Calculations on MoO2 (P42/mnm) (constrained to the PbO2 lattice) with r2SCAN meta-GGA yield an average nearest-neighbor distance of 2.171 Å and an average distance from the Mo site to its 6 nearest neighbors of 2.177 Å.
With DFT (PBE), we obtain for PbHfO3 (Pm-3m) (constrained to the PbTiO3 lattice) an average nearest-neighbor distance of 2.147 Å and an average distance from the Hf site to its 6 nearest neighbors of 1.983 Å.
Calculations on Ir2GeSi (Pmn21) (ε = -3% along [100], all other strain components zero) with DFT (PBEsol) yield an average nearest-neighbor distance of 2.437 Å, a d_min(Ge–first shell) of 2.460 Å and a longest Ge–neighbour distance in the first coordination sphere of 2.756 Å.
Calculations on Ni3Au3Sn2 (R-3m) (+1.5% biaxial strain in (11-20), no Poisson relaxation) with DFT (PBEsol) yield an average nearest-neighbor distance of 2.600 Å, a d_min(Sn–first shell) of 2.510 Å and a longest Sn–neighbour distance in the first coordination sphere of 2.922 Å.